| compound | space group | system | theory | remark | result |
|---|---|---|---|---|---|
| LiTlMgSe3 | Cm | - | r2SCAN+rVV10 | - | bulk modulus B_0 37 GPa |
| Hf2SnO6 | C2/m | ion: O, by: vacancy, directions: 3 | a search for hops corrected in HSE06 (with a learned potential, which alone relaxed some or all structures) | here with no correction for the supercell's size | O vacancy migration barrier for 3D diffusion (HSE06) 1.50 eV |
| RhPd | R-3m | - | r²SCAN | - | volume 14.3 Å³/atom |
| SrCaSn | Pnma | (201) surface | r²SCAN | - | surface energy σ 0.73 J m-2 |
| orthorhombic Mn3V2O8 | - | (130)-oriented surface | r2SCAN+U+rVV10 | about 0.4 eV less on a face of like energy | χ (semilocal DFT) 4.70 eV; ionization potential (semilocal DFT) 6.65 eV |
| LuYO2(O2) | Cm | - | HSE | - | calculated minimum direct band gap 5.90 eV; calculated E_g^SOC 5.84 eV |
| Sc3AlO | Pm-3m | - | r2SCAN+rVV10 | - | bulk modulus B_0 111 GPa |
| KZnP | P63/mmc | (0001)-oriented surface | r2SCAN+rVV10 | may be polar | surface energy σ 1.02 J m-2 |